Computed values

Crystal, Space group, Case, Theory, Remark, Result
Sc2Zn2O5, P-3m1, "neutral Zn vacancy, 36-atom cell", DFT (r2SCAN), -, net spin moment of the cell 2 μB; largest spin moment on one atom 0.270 μB
(112̄0) rhombohedral La₂BiTe surface, R3̄m, film thickness 4.6 Å, r2SCAN+D4, -, density of states within about 0.2 eV of the Fermi level 0.758 states/eV per atom
(010) monoclinic Na₂HOBr surface, P2₁/m, film thickness 7.4 Å, DFT-PBEsol, -, electron affinity 2.08 eV
monoclinic ordered CuInTe₀.₅S₁.₅, C2, -, DFT (r2SCAN), -, energy of formation -0.55 eV per atom
rhombohedral Sb₂Se₂Te, R3m, "Cl dopant on a Te site, sublattice concentration 1/7", r2SCAN+rVV10, -, substitution energy -0.28 eV
NbPtGe, Pnma, "(010) surface, 5.9 Å film", r2SCAN+SOC, -, density of states within about 0.2 eV of the Fermi level 0.706 states/eV per atom
monoclinic Ga₂AlAsSb₂, P2, "P dopant on a Sb site (site 3 of 3), sublattice concentration 1/8", MACE-MPA-0 (machine-learned potential), -, substitution energy -0.44 eV
monoclinic AlSCl, P2₁/m, "neutral missing Cl atom, 48-atom simulation cell", r2SCAN+D3(BJ), -, net spin moment of the cell 1 μB; largest spin moment on one atom 0.294 μB
hexagonal Ag₃Zn₃In, P6₃/m, "neutral missing Ag atom, 28-site supercell, all Δμ = 0 relative to the elemental phases", r2SCAN+D3(BJ)+SOC, doubtful: it includes the strain energy of another functional's geometry, defect formation energy 0.70 eV
In3Te, Pnma, "(001) surface, 6.5 Å film", DFT-PBEsol, -, mean distance to the nearest neighbour 3.012 Å; distance between the film's outermost nuclei 5.021 Å; shortest distance between two atoms 2.970 Å
monoclinic ordered Mg₀.₇₅Zn₀.₂₅Cu₂, Cm, "neutral missing Cu atom (site 5 of 6), 36-atom simulation cell", rMS-RPBEl, -, density of states within about 0.4 eV of the Fermi level 0.358 states/eV per atom
(100) tetragonal ordered Cd₀.₄Hg₀.₄Zn₀.₂Se surface, I4̄m2, film thickness 8.5 Å, hybrid DFT (HSE06), -, electron affinity 4.32 eV